Simulation summary

1,3-dimethylimidazol-2-ylidene adsorbed on TiN(111), with a full layer of NH in the places of the next N (coverage 1.08 per nm², intact) was studied in r2SCAN+rVV10 (remark: an idealized termination), where its deformation energy of the surface equals 0.07 eV, its deformation energy of the adsorbate equals 0.01 eV, its interaction energy of the deformed adsorbate and surface equals -0.71 eV and its nonlocal dispersion term of the adsorption energy equals -0.43 eV. Within r2SCAN+rVV10, HF on OH/H-terminated Ge(100)-(2×1), one of each per dimer, with the OH groups all on one side of the dimer row (coverage 0.78 per nm², intact) is found to have a deformation energy of the surface of 0.09 eV, a deformation energy of the adsorbate of 0.09 eV, an interaction energy of the deformed adsorbate and surface of -0.99 eV, a nonlocal dispersion term of the adsorption energy of -0.08 eV, a zero-point energy change on adsorption of 0.07 eV and a highest harmonic wavenumber of the adsorbate of 2867 cm-1. Within r2SCAN+rVV10, tricarbonyl(2,3-dimethylbutadiene)ruthenium adsorbed on bare RuAl(110) (coverage 1.00 per nm², intact) (remark: at best metastable, as a reacted form is lower in r2SCAN+rVV10) is found to have a deformation energy of the surface of 0.43 eV, a deformation energy of the adsorbate of 3.83 eV, an interaction energy of the deformed adsorbate and surface of -8.81 eV and a nonlocal dispersion term of the adsorption energy of -1.03 eV. Within r2SCAN+rVV10, MeCHO adsorbed on amorphous Si2N2O with 1.7 NH2, 3.4 OH and 3.4 NH per nm² (coverage 0.85 per nm², intact) (remark: one small patch, and a learned potential made the glass; the surface is metastable, as it has a lower form; at best metastable, as a reacted form is lower in r2SCAN+rVV10) is found to have a deformation energy of the surface of 3.13 eV, a deformation energy of the adsorbate of 2.18 eV, an interaction energy of the deformed adsorbate and surface of -6.56 eV and a nonlocal dispersion term of the adsorption energy of -0.27 eV. Within r2SCAN+rVV10, C₂H₄ adsorbate on the (0001) surface of α-quartz SiO₂ with a geminal silanol coverage of 9.7 per nm² (coverage 0.70 per nm², intact) is found to have a deformation energy of the surface of 0.01 eV, a deformation energy of the adsorbate of 0.00 eV, an interaction energy of the deformed adsorbate and surface of -0.26 eV, a nonlocal dispersion term of the adsorption energy of -0.13 eV, a zero-point energy change on adsorption of 0.03 eV and a highest harmonic wavenumber of the adsorbate of 3224 cm-1. Within r2SCAN+rVV10, SiH2(NEt2)2 adsorbed on hydroxylated α-Al2O3(0001), with 15.3 bridging OH per nm² (coverage 0.73 per nm², intact) is found to have a deformation energy of the surface of 0.01 eV, a deformation energy of the adsorbate of 0.08 eV, an interaction energy of the deformed adsorbate and surface of -0.92 eV and a nonlocal dispersion term of the adsorption energy of -0.59 eV. Within r2SCAN+rVV10, HfCl₄ on the bare GaAs(110) surface (coverage 0.74 per nm², intact) is found to have a deformation energy of the surface of 0.36 eV, a deformation energy of the adsorbate of 1.23 eV, an interaction energy of the deformed adsorbate and surface of -2.77 eV, a nonlocal dispersion term of the adsorption energy of -0.45 eV, a zero-point energy change on adsorption of 0.01 eV and a highest harmonic wavenumber of the adsorbate of 374 cm-1. HfCl₄ adsorption on GaN(0001) covered by OH on 0.75 and H₂O on 0.25 of the top Ga atoms (coverage 0.95 per nm², intact) was studied in r2SCAN+rVV10 (remark: the slab has an unscreened polarization field; the surface is metastable, as it has a lower form; a bond of the surface opens), where its deformation energy of the surface equals 2.25 eV, its deformation energy of the adsorbate equals 3.72 eV, its interaction energy of the deformed adsorbate and surface equals -8.22 eV, its nonlocal dispersion term of the adsorption energy equals -0.57 eV, its zero-point energy change on adsorption equals 0.03 eV and its highest harmonic wavenumber of the adsorbate equals 315 cm-1. Within r2SCAN+rVV10, CH₂F₂/Rh(111), clean surface (coverage 1.01 per nm², intact) is found to have a deformation energy of the surface of 0.00 eV, a deformation energy of the adsorbate of 0.00 eV, an interaction energy of the deformed adsorbate and surface of -0.36 eV, a nonlocal dispersion term of the adsorption energy of -0.21 eV, a zero-point energy change on adsorption of 0.01 eV and a highest harmonic wavenumber of the adsorbate of 3105 cm-1. GaEt3 adsorbed on 4H-SiC(0001), with one OH on each top Si atom (coverage 1.02 per nm², intact) was studied in r2SCAN+rVV10 (remark: an idealized termination), where its deformation energy of the surface equals 0.03 eV, its deformation energy of the adsorbate equals 0.05 eV, its interaction energy of the deformed adsorbate and surface equals -0.80 eV and its nonlocal dispersion term of the adsorption energy equals -0.50 eV. atomic O adsorbed on chlorinated rutile TiO2(110), with 2.6 terminal Cl and 2.6 bridging Cl per nm² (coverage 0.87 per nm²) was studied in r2SCAN+rVV10 (remark: a bond of the surface opens), where its deformation energy of the surface equals 5.44 eV, its interaction energy of the deformed adsorbate and surface equals -8.46 eV, its nonlocal dispersion term of the adsorption energy equals -0.01 eV, its zero-point energy change on adsorption equals 0.09 eV and its highest harmonic wavenumber of the adsorbate equals 716 cm-1. Within r2SCAN+rVV10, octafluorocyclobutane adsorbed on Si(110), with one H on each top Si atom (coverage 0.80 per nm², intact) is found to have a deformation energy of the surface of 0.00 eV, a deformation energy of the adsorbate of 0.01 eV, an interaction energy of the deformed adsorbate and surface of -0.29 eV and a nonlocal dispersion term of the adsorption energy of -0.23 eV. an atomic H adsorbate on a free-standing single layer of WSe₂ (coverage 0.66 per nm²) was studied in r2SCAN+rVV10, where its deformation energy of the surface equals 0.39 eV, its interaction energy of the deformed adsorbate and surface equals -1.32 eV, its nonlocal dispersion term of the adsorption energy equals -0.04 eV, its zero-point energy change on adsorption equals 0.20 eV and its highest harmonic wavenumber of the adsorbate equals 1278 cm-1. Si2Cl6 adsorbed on β-Si3N4(0001) with 6.0 OH and 6.0 NH per nm² (coverage 0.67 per nm², intact) was studied in r2SCAN+rVV10 (remark: partly dissociated, with a bond stretched by over 18%; the surface is metastable, as it has a lower form; a bond of the surface opens), where its deformation energy of the surface equals 2.06 eV, its deformation energy of the adsorbate equals 3.21 eV, its interaction energy of the deformed adsorbate and surface equals -6.19 eV and its nonlocal dispersion term of the adsorption energy equals -0.58 eV. Within r2SCAN+rVV10, CH₂/W(110), clean surface (coverage 0.88 per nm², intact) is found to have a deformation energy of the surface of 0.09 eV, a deformation energy of the adsorbate of 0.60 eV, an interaction energy of the deformed adsorbate and surface of -5.71 eV, a nonlocal dispersion term of the adsorption energy of -0.18 eV, a zero-point energy change on adsorption of 0.13 eV and a highest harmonic wavenumber of the adsorbate of 3072 cm-1. HCOOH on clean monoclinic ZrO₂(1̄11) (coverage 0.75 per nm², intact) was studied in r2SCAN+rVV10 (remark: at best metastable, as a reacted form is lower in r2SCAN+rVV10), where its deformation energy of the surface equals 1.17 eV, its deformation energy of the adsorbate equals 2.34 eV, its interaction energy of the deformed adsorbate and surface equals -5.05 eV, its nonlocal dispersion term of the adsorption energy equals -0.27 eV, its zero-point energy change on adsorption equals 0.09 eV and its highest harmonic wavenumber of the adsorbate equals 3746 cm-1.